Computed values

LDA run on SrVO3(010) (P21/m), 7.9 Å film finished: magnetic moment per atom = 0.20 μB/atom
HSE06 run on GaPO2S2 (P1), Sb substituting for P, 1 in 6 finished: substitutional energy = 2.80 eV
r²SCAN+D3(BJ) run on full-Heusler Ba2AuSb(110), 11.5 Å film finished: ionisation energy = 3.11 eV
PBEsol run on ordered Hf0.5Ti0.5Ir2Zn (P4/mmm), neutral Hf vacancy (V_{Hf}), 32-atom cell, from the pure elements finished: formation energy = 5.17 eV
r²SCAN+rVV10 run on MgScNiCu (F-43m), Sc-site Hf (Hf_{Sc}), 1 in 8 finished: substitutional energy = 0.03 eV
PBEsol run on Y2CuGa (Fm-3m), (110) surface, 7.4 Å film finished: density of states within about 0.2 eV of the Fermi energy = 0.737 states/eV per atom
rVV10 run on WMo2VS8 (P3m1) finished: density of states within about 0.4 eV of the Fermi energy = 0.148 states/eV per atom, spin polarization near E_F = -32.66 %, maximum atom-resolved spin moment = 0.764 μB
r2SCAN run on Hf2ZrNi4Si4 (C2/m), neutral Hf vacancy, 33-atom cell, from the pure elements finished: formation energy = 4.20 eV
HISS run on Ta2NbNi3Al6 (Cm) finished: density of states within about 0.4 eV of the Fermi energy = 0.429 states/eV per atom
LDA run on Y2IrNi (P21/m) finished: density of states within about 0.2 eV of the Fermi energy = 0.585 states/eV per atom
HSE06 run on Pb3S2Se (Cm) finished: calculated width of the largest electronic gap close to E_F = 0.919 eV, calculated energy gap between occupied and unoccupied states = 0.919 eV
PBEsol run on Ti4Rh3 (R-3), neutral Ti-on-Rh antisite (Ti_{Rh}), 28-atom cell finished: density of states within about 0.4 eV of the Fermi energy = 1.002 states/eV per atom
SevenNet-l3i5+D3(BJ) (machine-learned potential) run on BaPbTiSnO6 (Pmmm) finished: bulk elastic modulus = 159 GPa
PBEsol+D3(BJ) run on Bi2As2Se3O4 (Amm2) (remark: doubtful: it includes the strain energy of another functional's geometry) finished: E_mix (ref. Bi4Se3O4 and As4Se3O4, both Amm2) = 44.94 meV per atom
r2SCAN run on MgCd3Hg2Te6 (P1), Hg-site Zn (Zn_{Hg}) (site 1 of 2), 1 in 4 finished: substitutional energy = -0.67 eV
LDA run on Sc3CoAl3Sn2 (P-62m) finished: density of states within about 0.2 eV of the Fermi energy = 0.386 states/eV per atom
r²SCAN+SOC run on B2 CoAl (Pm-3m) finished: density of states within about 0.4 eV of the Fermi energy = 0.460 states/eV per atom
PBEsol run on Ba5SrS6 (C2/m) finished: E_f = -2.16 eV atom⁻¹
r2SCAN run on Co3Pd2Ni5 (Cm), neutral Ni vacancy (V_{Ni}) (next to 4 Co and 8 Ni), 30-atom cell, from the pure elements finished: formation energy = 1.48 eV
HISS run on Au6Ag2Ge(010) (Cmmm), 21.1 Å film finished: calculated VBM–CBM gap = 0.00 eV
HSE12 run on LaAu2AgAl2 (P-3m1), neutral C interstitial defect (C_{i}), 24-atom cell finished: density of states within about 0.4 eV of the Fermi energy = 0.312 states/eV per atom
HSE06 run on Cs2IrFCl5(100) (I4mm), 14.2 Å film finished: maximum atom-resolved spin moment = 0.590 μB
r²SCAN+rVV10 run on CoSeBr (C2/m), 2D slab, 4 layers finished: cleavage energy = 0.31 J m-2
MGGAC run on VWMo2Si8(010) (Cmm2), 7.8 Å film finished: density of states within about 0.2 eV of the Fermi energy = 0.480 states/eV per atom
r2SCAN run on RhZn2Ga (P4/mmm), neutral Rh-on-Zn antisite, 32-atom cell finished: density of states within about 0.4 eV of the Fermi energy = 0.347 states/eV per atom
BEEF-vdW run on ZnBi2O4 (C2/m) (remark: doubtful: it includes the strain energy of another functional's geometry) finished: E_f = -1.25 eV atom⁻¹
r2SCAN run on Au2Al (Cmc21) finished: lattice parameter along the a axis = 3.300 Å, unit cell dimension b = 17.68 Å, c-axis length = 6.905 Å, density = 13.88 g/cm^3, average distance from each atom to its closest neighbor = 2.627 Å, smallest interatomic separation = 2.610 Å
r²SCAN+D3(BJ)-ATM run on Y6In2N(111) (Fm-3m), 11.1 Å film finished: γ_surf = 1.19 J m-2
r2SCAN run on RuO3 (ruthenium trioxide) (P6322), (11-20) surface, 7.1 Å film finished: γ_surf = 0.70 J m-2
DD-r²SCANH run on Ba2CrNbO6 (Fm-3m) (remark: not the ground state) finished: maximum atom-resolved spin moment = 2.839 μB
HSE06 run on InGa2AsSb2 (Imm2) finished: E_f = -0.29 eV atom⁻¹
HSE06 run on Ir4Rh4Ni, (110) film, about 11 Å thick (on the ordered crystal's own axes), with Pt for the outermost Ir finished: calculated VBM–CBM gap = 0.00 eV